compound, symmetry, case, observed, functional, result
chromium oxide bromide, -, "free-standing 2D crystal, on the lattice of CrOCl", -, DFT (PBEsol), wavenumber of the lowest-lying optical phonon at the Brillouin zone centre (negative if imaginary) 53.51 cm^-1
GaBP2, R3m, -2% biaxial strain in the (0001) plane, -, PET-OMAD-S (machine-learned potential), wavenumber of the lowest-lying optical phonon at the Brillouin zone centre (negative if imaginary) 119.8 cm^-1
hexagonal molybdenum(IV) telluride, -, +1% biaxial strain in the (0001) plane, -, DFT-LDA, wavenumber of the lowest-lying optical phonon at the Brillouin zone centre (negative if imaginary) 25.83 cm^-1
tetragonal BaSrZrSnO6, I-4, -, -, DFT (PBE), "wavenumber of the lowest-lying optical phonon at the Brillouin zone centre (negative if imaginary) -47.03 cm^-1; mean clamped-ion dielectric constant 4.497; n_avg (long-wavelength limit, mean over directions) 2.121; birefringence Δn (ne − no) 0.022"
orthorhombic tridymite (silicon(IV) oxide), C2221, -, -, PET-OMat-S (machine-learned potential), wavenumber of the lowest-lying optical phonon at the Brillouin zone centre (negative if imaginary) 46.05 cm^-1
CdZn3O4, I-42m, -, -, DFT (PBEsol), wavenumber of the lowest-lying optical phonon at the Brillouin zone centre (negative if imaginary) 101.9 cm^-1
tetragonal TiAgSi2, P4/nmm, -, -, PET-OMAD-S (machine-learned potential), wavenumber of the lowest-lying optical phonon at the Brillouin zone centre (negative if imaginary) 52.30 cm^-1
orthorhombic KAuS, Cmcm, -0.8% uniaxial strain along [001], -, DFT (PBEsol), "wavenumber of the lowest-lying optical phonon at the Brillouin zone centre (negative if imaginary) 41.71 cm^-1; mean clamped-ion dielectric constant 4.857; n_avg (long-wavelength limit, mean over directions) 2.204"
orthorhombic lead zirconate titanate 50/50, Pmm2, -, -, DFT (PBEsol), wavenumber of the lowest-lying optical phonon at the Brillouin zone centre (negative if imaginary) 16.08 cm^-1
t-hafnium(IV) oxide, -, "+2% uniaxial strain along [001], other dimensions held", unstrained HfO2 (phase not stated): electronic permittivity = 4 (from refractive index squared), DFT (PBEsol), wavenumber of the lowest-lying optical phonon at the Brillouin zone centre (negative if imaginary) 67.04 cm^-1; mean clamped-ion dielectric constant 5.093
trigonal Hg3STe2, P3m1, "+1.5% uniaxial strain along [0001], other dimensions held", -, Stillinger-Weber (force field), wavenumber of the lowest-lying optical phonon at the Brillouin zone centre (negative if imaginary) 32.89 cm^-1
orthorhombic Cd2ZnTe3, Imm2, "-3% biaxial strain in the (010) plane, other dimensions held", -, bond-order (force field), wavenumber of the lowest-lying optical phonon at the Brillouin zone centre (negative if imaginary) 59.25 cm^-1
tetragonal Zn2SSe, P-4m2, +1% biaxial strain in the (001) plane, -, CHGNet 0.3.0+D3(BJ) (machine-learned potential), wavenumber of the lowest-lying optical phonon at the Brillouin zone centre (negative if imaginary) 103.0 cm^-1
hexagonal Al2SeS, P-6m2, -, -, rev-vdW-DF2, wavenumber of the lowest-lying optical phonon at the Brillouin zone centre (negative if imaginary) 27.01 cm^-1
rhombohedral TiAlN2, R3m, -, -, DFT (PBE), wavenumber of the lowest-lying optical phonon at the Brillouin zone centre (negative if imaginary) 189.4 cm^-1
orthorhombic HfZr2TiO8, C222, "+1.6% uniaxial strain along [001], other dimensions held", -, DFT (PBEsol), wavenumber of the lowest-lying optical phonon at the Brillouin zone centre (negative if imaginary) 106.0 cm^-1
tetragonal PbHgSSe, P4/mmm, -, -, MACE-MPA-0 (machine-learned potential), wavenumber of the lowest-lying optical phonon at the Brillouin zone centre (negative if imaginary) -50.68 cm^-1
aluminium nitride, -, -1.5% biaxial strain in the (0001) plane, -, DFT (PBE), wavenumber of the lowest-lying optical phonon at the Brillouin zone centre (negative if imaginary) 231.4 cm^-1
cubic KAgO, F-43m, -, -, WC, wavenumber of the lowest-lying optical phonon at the Brillouin zone centre (negative if imaginary) 107.2 cm^-1
tetragonal Cs3NiF5, P4/mbm, -, -, MACE-MPA-0 (machine-learned potential), wavenumber of the lowest-lying optical phonon at the Brillouin zone centre (negative if imaginary) -68.34 cm^-1
Ga, Cmce, "-2.4% uniaxial strain along [010], other dimensions held", -, DFT (PBEsol), wavenumber of the lowest-lying optical phonon at the Brillouin zone centre (negative if imaginary) 74.88 cm^-1
HgTe, P3221, -0.5% biaxial strain in the (0001) plane, -, DFT (PBE), wavenumber of the lowest-lying optical phonon at the Brillouin zone centre (negative if imaginary) 16.77 cm^-1
rhombohedral LaBiFe2O6, R3, -, -, PET-OMat-S (machine-learned potential), wavenumber of the lowest-lying optical phonon at the Brillouin zone centre (negative if imaginary) 91.69 cm^-1
monoclinic Cu2InAlO4, P2/m, -, -, SevenNet-0 (machine-learned potential), wavenumber of the lowest-lying optical phonon at the Brillouin zone centre (negative if imaginary) 21.87 cm^-1
trigonal Ag2Ga3, P-3m1, -, -, DFT (PBE), wavenumber of the lowest-lying optical phonon at the Brillouin zone centre (negative if imaginary) 42.90 cm^-1
tetragonal SrPbSn2O6, I-42m, -, -, SevenNet-0 (machine-learned potential), wavenumber of the lowest-lying optical phonon at the Brillouin zone centre (negative if imaginary) -104.1 cm^-1
monoclinic In2Ga3AlP6, Cm, -, -, PET-OMat-S (machine-learned potential), wavenumber of the lowest-lying optical phonon at the Brillouin zone centre (negative if imaginary) 51.84 cm^-1
monoclinic W3Ag, P2/m, -, -, PET-OMAD-S (machine-learned potential), wavenumber of the lowest-lying optical phonon at the Brillouin zone centre (negative if imaginary) 64.47 cm^-1
LiMg7, P-6m2, -0.5% biaxial strain in the (0001) plane, -, MEAM (force field), wavenumber of the lowest-lying optical phonon at the Brillouin zone centre (negative if imaginary) 107.2 cm^-1
tetragonal Th3Al2, P4/mbm, +3% biaxial strain in the (001) plane, -, r2SCAN meta-GGA, wavenumber of the lowest-lying optical phonon at the Brillouin zone centre (negative if imaginary) 35.13 cm^-1
gallium monosulfide, -, "free-standing 2D crystal, +2.4% biaxial strain in its plane", -, PET-OMat-S (machine-learned potential), wavenumber of the lowest-lying optical phonon at the Brillouin zone centre (negative if imaginary) 71.26 cm^-1
molybdenum(IV) selenide, -, "free-standing 2D crystal, +2.4% uniaxial strain in its plane, at right angles to a shortest lattice vector", -, DFT (PBEsol), wavenumber of the lowest-lying optical phonon at the Brillouin zone centre (negative if imaginary) 165.5 cm^-1